First-principles data

Task: estimate the DFT (r2SCAN) result for orthorhombic BiK2O6V in #19.
Answer: magnetic moment 0.0 μB/atom

Q: What does r2SCAN+rVV10 give for tetragonal Bi2CaK2 in #127?
A: The magnetic moment is 0.0 μB/atom.